Computed values

Cu₂HgI₃Br (space group Cm) by r²SCAN+rVV10 -> nearest neighbours (Cu–Br) 2.45 Å, nearest neighbours (Cu–I) 2.59 Å, nearest neighbours (Hg–Br) 2.76 Å
CdS2O6F2 (space group P-3) by r²SCAN+rVV10 -> electrons per atom (filled shells, F 2p) 5.4, band centre from the valence band top (filled shells, F 2p) -4.80 eV